Calculated properties

- Al3SbTe3 (Cm, monoclinic): r2SCAN+rVV10 volume 30.7 Å³/atom
- Ba2ZnH6 (P-3m1, trigonal): r2SCAN+rVV10 volume 13.1 Å³/atom
- Ca15Ru(O2)16 (I4/mmm, tetragonal): r²SCAN volume 12.0 Å³/atom
- B3ON2F (Pnma, orthorhombic): r2SCAN+rVV10 volume 9.8 Å³/atom
- Sc2Ni3Ga (P63/mmc, hexagonal): GGA-PBEsol volume 13.9 Å³/atom
- Cs2NaGdHF5 (I4mm, tetragonal): r²SCAN volume 18.9 Å³/atom
- CaY2PN4F (I4/mcm): r²SCAN volume 12.1 Å³/atom
- Mg4NiO5 (Ama2, orthorhombic): r2SCAN+U volume 9.4 Å³/atom
- Ca6RuPd2 (P-62m, hexagonal): r²SCAN volume 26.1 Å³/atom
- YZrAs (P4/nmm, tetragonal): r²SCAN volume 22.4 Å³/atom
- Co2HfGe (Cmcm): r²SCAN volume 14.2 Å³/atom
- Rh2SnAs (P21, monoclinic): r2SCAN+rVV10 volume 16.9 Å³/atom